DFT results

(101) BMnSi surface (space group I4mm, No. 107), spin polarisation off
functional: DFT-r2SCAN
remark: may be polar
E_surf: 2.85 J/m²

La4Bi2Sb (space group I-42d), (101) surface
functional: DFT-PBEsol
E_surf: 0.92 J/m²

(211) Mg2SnTe4 surface (space group I-4, No. 82)
functional: r2SCAN+rVV10
E_surf: 0.53 J/m²

(211) MnTa surface (space group Pm-3m, No. 221), spin polarisation off
functional: DFT-r2SCAN
E_surf: 3.59 J/m²

(001) tetragonal Bi2Pd surface
functional: r2SCAN+rVV10
E_surf: 0.37 J/m²

(10-10) Cl6LiV surface (space group R-3, No. 148)
functional: r2SCAN+rVV10
remark: perhaps lowered by a distortion
E_surf: 0.30 J/m²

(-121) Gd4O12Ti3 surface (space group P-1, No. 2)
functional: DFT-r2SCAN
E_surf: 1.20 J/m²

(021) beta-gallium sesquiselenide surface (space group Cc, No. 9)
functional: DFT-r2SCAN
E_surf: 0.47 J/m²

(20-1) Ge2P2Sr3 surface (space group P21/m, No. 11)
functional: r2SCAN+rVV10
E_surf: 0.60 J/m²

(0001) BiRh6Sn5 surface (space group P31m, No. 157)
functional: DFT-r2SCAN
E_surf: 1.14 J/m²

Cs2In2Sb2I (space group Immm), (015) surface
functional: r2SCAN+rVV10
E_surf: 0.29 J/m²

antifluorite K2O (space group Fm-3m), (331) surface
functional: DFT-r2SCAN
E_surf: 0.33 J/m²

(221) CaS4Sn2 surface (space group Cmmm, No. 65)
functional: r2SCAN+rVV10
remark: perhaps lowered by a distortion
E_surf: 0.26 J/m²

YPdSi2 (space group Cmcm), (001) surface
functional: r2SCAN+rVV10
E_surf: 1.52 J/m²

(131) Sc2Si3 surface (space group Fdd2, No. 43)
functional: DFT-r2SCAN
E_surf: 1.22 J/m²

(001) Al2LiPS2 surface (space group I-4m2, No. 119)
functional: DFT-r2SCAN
remark: may be polar
E_surf: 1.39 J/m²